zinc oxide (ZnO), S–vacancy defect pair (S_{O}–V_{Zn}), charge 0, Cs symmetry, local vibrational mode: the 2nd highest of 4 found about its light atoms, mostly of atoms other than the defect's S, in a phonon gap
functional: r2SCAN
fractional contribution to the kinetic energy of the mode from one oxygen atom located 1.75 Å from the defect sulfur: 0.65
proportion of the vibrational mode's kinetic energy localised on the sulfur of the defect: 0.10